m-zirconium(IV) oxide, complex of N replacing O and C replacing O, charge +2, spin 1/2, on the O site with 3 Zr at a mean 2.09 Å and the O site with 3 Zr at a mean 2.09 Å, about C1 symmetry, nucleus: Zr with 6 O at 2.04 to 2.29 Å and 1 C at 2.41 Å, 2.41 Å from the atom with the most spin
functional: DFT-HSE06
remark: not checked against measurements
⁹¹Zr quadrupole coupling constant CQ: -32.3 MHz
asymmetry parameter η: 0.61